Formula	Case	Method	Remark	Result
single-atom Br adsorbate on the W(110) facet	-	r²SCAN+rVV10//rev-vdW-DF2	the same calculation in rev-vdW-DF2 missed its lab check	adsorption energy E_ads (negative = bound) -4.12 eV; ΔEf [HBr(g)/H2(g) reference] -2.43 eV
ZrCl4 adsorbed on hydroxylated α-Al2O3(0001), with 15.3 bridging OH per nm²	coverage 0.73 per nm², intact	rev-vdW-DF2//r²SCAN+rVV10	not checked against measurements	adsorption energy (negative if bound) -2.42 eV
Co(acac)2 adsorbed on Co/Si-terminated CoSi(100) precovered with 15.4 Si per nm²	1.56 nm² cell, acac: acetylacetonate	optB88-vdW//rev-vdW-DF2	the same calculation in rev-vdW-DF2 missed its lab check on clean surfaces; the surface itself rearranges; the layer is metastable	adsorption energy E_ads (negative = bound) -2.51 eV; ΔE_ads relative to the clean surface (positive = weaker adsorption) 0.52 eV
atomic nitrogen on the bare Mo(110) surface	adsorbate surface density 0.89 × 10¹⁸ m⁻²	RPBE	the same calculation in r2SCAN+rVV10 missed its lab check	adsorption energy (negative if bound) -6.49 eV; adsorption energy using one-half the total energy of free N2 as the zero -1.43 eV